{"formula": "monoclinic gallium sesquioxide", "case": "H_{i}-C_{O} pair, O sublattice position coordinated by 3 Ga atoms, mean separation 1.91 Å, total spin magnetization 1 μB (charge state 0), 0 μB (charge state -1)", "xc": "HSE06 + one-dimensional multiphonon theory", "remark": "one charge is never the lowest (negative U); other routes probably dominate; depends on where the coupling is taken; such values missed their lab check badly, and real capture can be far faster", "electron capture cross section by direct multiphonon emission at room temperature for the defect in charge state 0 [cm²]": 2e-19, "electron capture cross section by direct multiphonon emission at 150 K for the defect in charge state 0 [cm²]": 1.8e-19, "electron capture cross section by direct multiphonon emission at 450 K for the defect in charge state 0 [cm²]": 2.5e-19, "electron trapping coefficient at room temperature via direct multiphonon emission, trap charge state 0 prior to capture [cm³/s]": 4.6e-12, "activation energy of the electron capture cross-section near 300 K, charge state 0 [eV]": 0.01}
{"formula": "hafnium zirconate", "sg": "Pc", "case": "V_{O}-Si_{Hf} pair, at an O site coordinated by 2 Hf and 1 Zr (mean distance 2.11 Å), magnetic moment 1 μB in charge state -1 and 0 μB in charge state -2", "xc": "DD-r2SCAN + one-dimensional multiphonon theory with HSE06 coupling", "remark": "it has rearranged away from the named sites; a lower electronic state was found; such values missed their lab check badly, and real capture can be far faster", "electron capture cross section by direct multiphonon emission at room temperature for the defect in charge state -1 [cm²]": 2e-16}
{"formula": "zinc-blende gallium monoarsenide", "case": "V_{As}-B_{Ga} pair, total magnetization (μB): 0 for q = +1, 1 for q = 0, metastable minimum for q = 0", "xc": "r2SCAN + one-dimensional multiphonon theory with HSE06 coupling", "remark": "from an extrapolated curve; other routes probably dominate; such values missed their lab check badly, and real capture can be far faster", "hole capture cross-section σ_p at room temperature via direct multiphonon emission, defect charge q = 0 before capture [cm²]": 1.4e-19}
{"formula": "alpha-quartz SiO2", "sg": "P3221", "case": "C on Si's site next to F on O's site, net spin 1 μB at charge 0 and 0 μB at charge -1, in a metastable form at charge -1", "xc": "HISS + one-dimensional multiphonon theory with HSE06 coupling", "remark": "it has rearranged away from the named sites; such values missed their lab check badly, and real capture can be far faster", "electron capture cross section by direct multiphonon emission at room temperature for the defect in charge state 0 [cm²]": 3.1e-14}
{"formula": "hafnon (hafnium(IV) silicate)", "case": "B_{Si}, spin-polarized, total moment 1 μB at charge state 0 and 0 μB at charge state -1", "xc": "HSE06 + one-dimensional multiphonon theory", "remark": "the carrier moves to other atoms on the way, and a lower barrier may exist; near or past the s-wave limit, so it only shows fast capture; such values missed their lab check badly, and real capture can be far faster", "hole capture cross-section σ_p at room temperature via direct multiphonon emission, defect charge q = -1 before capture [cm²]": 8e-13, "hole capture cross-section σ_p at 150 K via direct multiphonon emission, defect charge q = -1 before capture [cm²]": 1.5e-12, "hole capture cross-section σ_p at 450 K via direct multiphonon emission, defect charge q = -1 before capture [cm²]": 5.5e-13, "hole trapping coefficient at room temperature via direct multiphonon emission, trap charge state -1 prior to capture [cm³/s]": 5e-06, "E_a(σ_p) near 300 K, q = -1 before capture [eV]": -0.02}
{"formula": "hexagonal germanium(IV) oxide", "case": "V_{Ge}, total magnetization (μB): 0 for q = 0, 1 for q = -1, metastable minimum for q = -1", "xc": "r2SCAN + one-dimensional multiphonon theory with HSE06 coupling", "remark": "one charge is never the lowest (negative U); from an extrapolated curve; such values missed their lab check badly, and real capture can be far faster", "electron capture cross section by direct multiphonon emission at room temperature for the defect in charge state 0 [cm²]": 8e-19}
{"formula": "zinc-blende gallium monophosphide", "sg": "F-43m", "case": "H_{i}, total magnetization (μB): 1 for q = 0, 0 for q = -1, metastable minimum for q = 0", "xc": "HSE06 + one-dimensional multiphonon theory", "remark": "one charge is never the lowest (negative U); from an extrapolated curve; such values missed their lab check badly, and real capture can be far faster", "hole capture cross-section σ_p at room temperature via direct multiphonon emission, defect charge q = -1 before capture [cm²]": 1.1e-14, "hole capture cross-section σ_p at 150 K via direct multiphonon emission, defect charge q = -1 before capture [cm²]": 1.1e-14, "hole capture cross-section σ_p at 450 K via direct multiphonon emission, defect charge q = -1 before capture [cm²]": 1.1e-14, "hole trapping coefficient at room temperature via direct multiphonon emission, trap charge state -1 prior to capture [cm³/s]": 1.6e-07, "E_a(σ_p) near 300 K, q = -1 before capture [eV]": 0.00}
{"formula": "wurtzite gallium mononitride", "sg": "P6_3mc", "case": "S_{N}-O_{N} pair, spin-polarized, total moment 1 μB at charge state +1 and 0 μB at charge state 0", "xc": "HSE06 + one-dimensional multiphonon theory", "remark": "one charge is never the lowest (negative U); the pair isn't bound at some charges; one vibration describes it poorly; other routes probably dominate; such values missed their lab check badly, and real capture can be far faster", "electron capture cross section by direct multiphonon emission at room temperature for the defect in charge state +1 [cm²]": 3.2e-15, "electron capture cross section by direct multiphonon emission at 150 K for the defect in charge state +1 [cm²]": 3.8e-17, "electron capture cross section by direct multiphonon emission at 450 K for the defect in charge state +1 [cm²]": 1.5e-14, "electron trapping coefficient at room temperature via direct multiphonon emission, trap charge state +1 prior to capture [cm³/s]": 8.4e-08, "activation energy of the electron capture cross-section near 300 K, charge state +1 [eV]": 0.12}
{"formula": "3C-carborundum", "sg": "F-43m", "case": "Zn_{Si}, spin-polarized, total moment 3 μB at charge state +1 and 2 μB at charge state 0", "xc": "DD-r2SCAN + one-dimensional multiphonon theory with HSE06 coupling", "remark": "from an extrapolated curve; such values missed their lab check badly, and real capture can be far faster", "hole capture cross-section σ_p at room temperature via direct multiphonon emission, defect charge q = 0 before capture [cm²]": 8.9e-15}
{"formula": "bixbyite In2O3", "sg": "Ia-3", "case": "Na on In's site, on the In site with 6 O neighbours at a mean 2.18 Å, net spin 1 μB at charge -1 and 0 μB at charge -2", "xc": "r2SCAN + one-dimensional multiphonon theory with HSE06 coupling", "remark": "one charge is never the lowest (negative U); the host also self-traps holes; from an extrapolated curve; near or past the s-wave limit, so it only shows fast capture; such values missed their lab check badly, and real capture can be far faster", "hole capture cross-section σ_p at room temperature via direct multiphonon emission, defect charge q = -2 before capture [cm²]": 3.6e-14}
{"formula": "wurtzite beryllium monoxide", "sg": "P6_3mc", "case": "V_{O}, spin-polarized, total moment 0 μB at charge state 0 and 1 μB at charge state -1", "xc": "HISS + one-dimensional multiphonon theory with HSE06 coupling", "remark": "one charge is never the lowest (negative U); the carrier changes its orbital on the way; from an extrapolated curve; such values missed their lab check badly, and real capture can be far faster", "electron capture cross section by direct multiphonon emission at room temperature for the defect in charge state 0 [cm²]": 1e-16}
{"formula": "monoclinic ZrO2", "sg": "P21/c", "case": "Pt on Zr's site, net spin 0 μB at charge 0 and 1 μB at charge -1", "xc": "HSE06 + one-dimensional multiphonon theory", "remark": "one charge is never the lowest (negative U); from an extrapolated curve; depends on where the coupling is taken; such values missed their lab check badly, and real capture can be far faster", "electron capture cross section by direct multiphonon emission at room temperature for the defect in charge state 0 [cm²]": 2.1e-15, "electron capture cross section by direct multiphonon emission at 150 K for the defect in charge state 0 [cm²]": 2.3e-15, "electron capture cross section by direct multiphonon emission at 450 K for the defect in charge state 0 [cm²]": 2.2e-15, "electron trapping coefficient at room temperature via direct multiphonon emission, trap charge state 0 prior to capture [cm³/s]": 1.4e-08, "activation energy of the electron capture cross-section near 300 K, charge state 0 [eV]": 0.00}
{"formula": "rutile tin(IV) oxide", "sg": "P4_2/mnm", "case": "Tc_{Sn}, spin-polarized, total moment 1 μB at charge state +2 and 2 μB at charge state +1", "xc": "HISS + one-dimensional multiphonon theory with HSE06 coupling", "remark": "such values missed their lab check badly, and real capture can be far faster", "hole capture cross-section σ_p at room temperature via direct multiphonon emission, defect charge q = +1 before capture [cm²]": 1.2e-18}
{"formula": "w-aluminium nitride", "case": "H_{i}-Ca_{Al} pair, total magnetization (μB): 0 for q = 0, 1 for q = -1, metastable minimum for q = -1", "xc": "HSE06 + one-dimensional multiphonon theory", "remark": "one charge is never the lowest (negative U); one vibration describes it poorly; from an extrapolated curve; such values missed their lab check badly, and real capture can be far faster", "electron capture cross section by direct multiphonon emission at room temperature for the defect in charge state 0 [cm²]": 4.6e-23, "electron capture cross section by direct multiphonon emission at 450 K for the defect in charge state 0 [cm²]": 5.3e-21, "electron trapping coefficient at room temperature via direct multiphonon emission, trap charge state 0 prior to capture [cm³/s]": 9.8e-16, "activation energy of the electron capture cross-section near 300 K, charge state 0 [eV]": 0.29}
{"formula": "zinc-blende cadmium(II) telluride", "case": "Te_{i}, spin-polarized, total moment 1 μB at charge state +1 and 0 μB at charge state 0", "xc": "DD-r2SCAN + one-dimensional multiphonon theory with HSE06 coupling", "remark": "from an extrapolated curve; such values missed their lab check badly, and real capture can be far faster", "hole capture cross-section σ_p at room temperature via direct multiphonon emission, defect charge q = 0 before capture [cm²]": 2.3e-16}
{"formula": "diamond cubic elemental silicon", "case": "O_{i}-In_{Si} pair, spin-polarized, total moment 1 μB at charge state 0 and 0 μB at charge state -1", "xc": "HISS + one-dimensional multiphonon theory with HSE06 coupling", "remark": "the pair isn't bound at some charges; one vibration describes it poorly; from an extrapolated curve; near or past the s-wave limit, so it only shows fast capture; such values missed their lab check badly, and real capture can be far faster", "hole capture cross-section σ_p at room temperature via direct multiphonon emission, defect charge q = -1 before capture [cm²]": 3.5e-14}
{"formula": "indium gallium zinc oxide", "sg": "P2/m", "case": "O_{i}-Al_{Zn} pair, no cation disorder, net spin moment per supercell 1 μB in charge state 0 and 0 μB in charge state -1", "xc": "HISS + one-dimensional multiphonon theory with HSE06 coupling", "remark": "one charge is never the lowest (negative U); other routes probably dominate; such values missed their lab check badly, and real capture can be far faster", "hole capture cross-section σ_p at room temperature via direct multiphonon emission, defect charge q = -1 before capture [cm²]": 3.1e-17}
{"formula": "zinc-blende ZnS", "sg": "F-43m", "case": "vacancy of S, net spin 0 μB at charge 0 and 1 μB at charge -1", "xc": "HSE06 + one-dimensional multiphonon theory", "remark": "other routes probably dominate; such values missed their lab check badly, and real capture can be far faster", "electron capture cross section by direct multiphonon emission at room temperature for the defect in charge state 0 [cm²]": 4.5e-19, "electron capture cross section by direct multiphonon emission at 150 K for the defect in charge state 0 [cm²]": 4.8e-20, "electron capture cross section by direct multiphonon emission at 450 K for the defect in charge state 0 [cm²]": 8.7e-19, "electron trapping coefficient at room temperature via direct multiphonon emission, trap charge state 0 prior to capture [cm³/s]": 1.2e-11, "activation energy of the electron capture cross-section near 300 K, charge state 0 [eV]": 0.06}
{"formula": "cubic Y2O3", "sg": "Ia-3", "case": "interstitial O, net spin 1 μB at charge +1 and 0 μB at charge 0", "xc": "HSE06 + one-dimensional multiphonon theory", "remark": "the host also self-traps holes; from an extrapolated curve; such values missed their lab check badly, and real capture can be far faster", "hole capture cross-section σ_p at room temperature via direct multiphonon emission, defect charge q = 0 before capture [cm²]": 1.3e-15, "hole capture cross-section σ_p at 150 K via direct multiphonon emission, defect charge q = 0 before capture [cm²]": 8.6e-16, "hole capture cross-section σ_p at 450 K via direct multiphonon emission, defect charge q = 0 before capture [cm²]": 1.6e-15, "hole trapping coefficient at room temperature via direct multiphonon emission, trap charge state 0 prior to capture [cm³/s]": 9.1e-09, "E_a(σ_p) near 300 K, q = 0 before capture [eV]": 0.02}
{"formula": "β-trisilicon tetranitride", "case": "C_{Si}-Al_{Si} pair, spin-polarized, total moment 0 μB at charge state -1 and 1 μB at charge state -2", "xc": "HSE06 + one-dimensional multiphonon theory", "remark": "the pair isn't bound at some charges; such values missed their lab check badly, and real capture can be far faster", "electron capture cross section by direct multiphonon emission at room temperature for the defect in charge state -1 [cm²]": 2.9e-20, "electron capture cross section by direct multiphonon emission at 150 K for the defect in charge state -1 [cm²]": 3.1e-22, "electron capture cross section by direct multiphonon emission at 450 K for the defect in charge state -1 [cm²]": 3.5e-19, "electron trapping coefficient at room temperature via direct multiphonon emission, trap charge state -1 prior to capture [cm³/s]": 4.1e-13, "activation energy of the electron capture cross-section near 300 K, charge state -1 [eV]": 0.17}
{"formula": "antiferrodistortive strontium titanium trioxide", "case": "Cu_{Ti}, spin-polarized, total moment 0 μB at charge state +1 and 1 μB at charge state 0", "xc": "HISS + one-dimensional multiphonon theory with HSE06 coupling", "remark": "a lower electronic state was found; depends on the cell's size; may include a distortion of the host itself; such values missed their lab check badly, and real capture can be far faster", "hole capture cross-section σ_p at room temperature via direct multiphonon emission, defect charge q = 0 before capture [cm²]": 1.2e-16}
{"formula": "rutile titanium(IV) oxide", "case": "Ni_{Ti}, spin-polarized, total moment 0 μB at charge state 0 and 1 μB at charge state -1", "xc": "HSE06 + one-dimensional multiphonon theory", "remark": "the same atoms are lower as another defect; the spin is unsure; a lower electronic state was found; depends on the cell's size; from an extrapolated curve; such values missed their lab check badly, and real capture can be far faster", "electron capture cross section by direct multiphonon emission at room temperature for the defect in charge state 0 [cm²]": 4.9e-24, "electron capture cross section by direct multiphonon emission at 450 K for the defect in charge state 0 [cm²]": 6.4e-23, "electron trapping coefficient at room temperature via direct multiphonon emission, trap charge state 0 prior to capture [cm³/s]": 6.1e-17, "activation energy of the electron capture cross-section near 300 K, charge state 0 [eV]": 0.14}
{"formula": "α-aluminum(III) oxide", "sg": "R-3c", "case": "Na_{Al}, spin-polarized, total moment 3 μB at charge state +1 and 2 μB at charge state 0", "xc": "r2SCAN + one-dimensional multiphonon theory with HSE06 coupling", "remark": "the spin is unsure; such values missed their lab check badly, and real capture can be far faster", "hole capture cross-section σ_p at room temperature via direct multiphonon emission, defect charge q = 0 before capture [cm²]": 4.6e-16}
{"formula": "rhombohedral lanthanum aluminium oxide", "case": "Sb_{Al}, spin-polarized, total moment 0 μB at charge state +2 and 1 μB at charge state +1", "xc": "r2SCAN + one-dimensional multiphonon theory with HSE06 coupling", "remark": "one charge is never the lowest (negative U); from an extrapolated curve; other routes probably dominate; such values missed their lab check badly, and real capture can be far faster", "electron capture cross section by direct multiphonon emission at room temperature for the defect in charge state +2 [cm²]": 1.3e-21}
{"formula": "monoclinic HfO2", "sg": "P21/c", "case": "interstitial H next to interstitial O, net spin 1 μB at charge 0 and 0 μB at charge -1", "xc": "DD-r2SCAN + one-dimensional multiphonon theory with HSE06 coupling", "remark": "one charge is never the lowest (negative U); the host also self-traps holes; from an extrapolated curve; near or past the s-wave limit, so it only shows fast capture; such values missed their lab check badly, and real capture can be far faster", "hole capture cross-section σ_p at room temperature via direct multiphonon emission, defect charge q = -1 before capture [cm²]": 7.8e-15}
{"formula": "diamond-cubic germanium", "case": "S_{Ge}-Bi_{Ge} pair, spin-polarized, total moment 0 μB at charge state +1 and 1 μB at charge state 0", "xc": "DD-r2SCAN + one-dimensional multiphonon theory with HSE06 coupling", "remark": "it has rearranged away from the named sites; one charge is never the lowest (negative U); the carrier changes its orbital on the way; from an extrapolated curve; near or past the s-wave limit, so it only shows fast capture; such values missed their lab check badly, and real capture can be far faster", "electron capture cross section by direct multiphonon emission at room temperature for the defect in charge state +1 [cm²]": 2.5e-13}
{"formula": "zinc-blende aluminium arsenide", "sg": "F-43m", "case": "Ti_{Al}, spin-polarized, total moment 1 μB at charge state 0 and 2 μB at charge state -1", "xc": "HISS + one-dimensional multiphonon theory with HSE06 coupling", "remark": "other routes probably dominate; such values missed their lab check badly, and real capture can be far faster", "electron capture cross section by direct multiphonon emission at room temperature for the defect in charge state 0 [cm²]": 1.5e-24}
{"formula": "carbon", "sg": "Fd-3m", "case": "H_{i}-S_{C} pair, spin-polarized, total moment 0 μB at charge state +1 and 1 μB at charge state 0", "xc": "DD-r2SCAN + one-dimensional multiphonon theory with HSE06 coupling", "remark": "from an extrapolated curve; other routes probably dominate; such values missed their lab check badly, and real capture can be far faster", "electron capture cross section by direct multiphonon emission at room temperature for the defect in charge state +1 [cm²]": 1.3e-19}